Computed values

[r²SCAN] (110) intermetallic TaCu₅ surface [P4/mmm], 7.7-Å-thick slab: surface energy = 1.98 J/m²
[rev-vdW-DF2] intermetallic BaPdGa₆ [P4/mmm], copper on the palladium site (Cu_Pd), 1 out of 4 (remark: doubtful: it includes the strain energy of another functional's geometry): substitution energy = 1.04 eV
[r2SCAN+rVV10] yttrium cobalt oxide (YCo₃O₆) [C2/m], cadmium on the cobalt site (Cd_Co) (site 1 of 2), 1 out of 9: net spin moment of the cell = 7 μB, largest spin moment on one atom = 2.762 μB
[HISS] V2OH2F2 [C2/c] (remark: doubtful: the cell and its end members may not have kept one structure): energy of mixing from V2OF4 and V2OH4 in the C2/c structure = -181.4 meV/atom